DFT results

[PET-OMat-S (machine-learned potential)] Al1 As1 Ga2 N2 (Imm2, No. 44) (remark: without LO-TO splitting): top zone-centre optical mode = 630 cm⁻¹
[DFT-PBEsol] BaCdAl (I4/mmm), on the lattice of BaMgAl (remark: without LO-TO splitting): top zone-centre optical mode = 221 cm⁻¹
[DFT-PBEsol] L12 Pd3Ag (remark: without LO-TO splitting): top zone-centre optical mode = 220 cm⁻¹
[PET-OMat-S (machine-learned potential)] In2 N6 Sc3 Y1 (P3m1, No. 156), biaxial ε_∥ = +1.5%, (10-10) plane (remark: without LO-TO splitting): top zone-centre optical mode = 590 cm⁻¹
[DFT-PBEsol] Al2 As2 Ga1 P1 (Immm, No. 71) (remark: without LO-TO splitting): top zone-centre optical mode = 286 cm⁻¹
[MACE-MPA-0 (machine-learned potential)] Ba3PbTa2O9 (P-3m1) (remark: without LO-TO splitting): top zone-centre optical mode = 764 cm⁻¹
[DFT-PBEsol] stannite Cu2ZnSiTe4 (I-42m, No. 121), at p = 6 GPa (remark: without LO-TO splitting): top zone-centre optical mode = 381 cm⁻¹
[DFT-PBEsol] ordered MgS0.25Se0.75 (Pm-3m, No. 221) (remark: without LO-TO splitting): top zone-centre optical mode = 243 cm⁻¹
[Stillinger-Weber (force field)] Zn3SeTe2 (I-4m2) (remark: without LO-TO splitting): top zone-centre optical mode = 308 cm⁻¹
[HSE06+D3] orthorhombic mercuric oxide, biaxial ε_∥ = +2%, (001) plane (remark: without LO-TO splitting): top zone-centre optical mode = 628 cm⁻¹
[DFT-r2SCAN] VB (Pnma) (remark: without LO-TO splitting): top zone-centre optical mode = 794 cm⁻¹
[DFT-PBEsol] keutschite (AgCu2AsS4) (remark: without LO-TO splitting): top zone-centre optical mode = 335 cm⁻¹
[SevenNet-l3i5 (machine-learned potential)] ordered GaTa0.5Nb0.5O4 (Cmmm, No. 65) (remark: without LO-TO splitting): top zone-centre optical mode = 764 cm⁻¹
[DFT-PBEsol] lanthanum nickel borocarbide (I4/mmm, No. 139), using the LaIr2B2C cell parameters (remark: without LO-TO splitting): top zone-centre optical mode = 1130 cm⁻¹
[PET-OMAD-S (machine-learned potential)] InAl3N3As (Pm) (remark: without LO-TO splitting): top zone-centre optical mode = 706 cm⁻¹
[DFT-HSE06] ordered Cs0.5Rb0.5NaS (P4mm, No. 99) (remark: without LO-TO splitting): top zone-centre optical mode = 220 cm⁻¹
[DFT-PBEsol] Zn2HfO4 (Imma) (remark: without LO-TO splitting): top zone-centre optical mode = 665 cm⁻¹
[DFT-r2SCAN] Cu3 Li1 S4 Ti1 (P-43m, No. 215) (remark: without LO-TO splitting): top zone-centre optical mode = 444 cm⁻¹
[PET-MAD-S 1.6 (machine-learned potential)] Ba1 Ga1 Sn2 Zn1 (I-4m2, No. 119) (remark: without LO-TO splitting): top zone-centre optical mode = 159 cm⁻¹
[optB88-vdW] SrCuGe (P63/mmc) (remark: without LO-TO splitting): top zone-centre optical mode = 207 cm⁻¹
[DFT-r2SCAN] ScAlN2 (I41/amd), at 8 GPa (remark: without LO-TO splitting): top zone-centre optical mode = 678 cm⁻¹
[rVV10] Pt2 Se4 Te2 Ti1 (P-3m1, No. 164), uniaxially strained by -1% along [11-20] (remark: without LO-TO splitting): top zone-centre optical mode = 251 cm⁻¹
[HISS] D022 TaNi3 (I4/mmm) (remark: without LO-TO splitting): top zone-centre optical mode = 271 cm⁻¹
[DFT (LDA)] zirconium ditelluride (R-3m, No. 166), at p = 3 GPa (remark: without LO-TO splitting): top zone-centre optical mode = 232 cm⁻¹
[rVV10] Re1 S1 Se1 (P-3m1, No. 164) (remark: without LO-TO splitting): top zone-centre optical mode = 354 cm⁻¹
[DFT-PBEsol] F4 Tl2 V1 (I4/mmm, No. 139), biaxial ε_∥ = +2.4%, (001) plane (remark: without LO-TO splitting): top zone-centre optical mode = 403 cm⁻¹
[GFN1-xTB (tight binding)] Se1 Zr2 (P6_3/mmc, No. 194) (remark: doubtful: it relaxed to a cell whose proportions differ from the given one's by over 8%; without LO-TO splitting): top zone-centre optical mode = 156 cm⁻¹
[DFT-r2SCAN] zinc-blende magnesium telluride (remark: without LO-TO splitting): top zone-centre optical mode = 238 cm⁻¹; vs experiment: MgTe (phase not stated): zone-centre TO phonon 235 cm⁻¹ (300 K, Raman spectroscopy)
[r²SCAN+D3(BJ)] Ba2Mg2O2SeTe (P3m1) (remark: without LO-TO splitting): top zone-centre optical mode = 643 cm⁻¹
[DFT-PBEsol] Cd1 O6 Pb1 Te1 (P312, No. 149), using the CdSnTeO6 cell parameters (remark: without LO-TO splitting): top zone-centre optical mode = 668 cm⁻¹
[DFT-HSE06] Al4 Cu1 In1 O8 (R3m, No. 160), using the CuAl4GaO8 cell parameters (remark: without LO-TO splitting): top zone-centre optical mode = 820 cm⁻¹
[DFT-r2SCAN] chalcopyrite BeGeAs2 (remark: without LO-TO splitting): top zone-centre optical mode = 543 cm⁻¹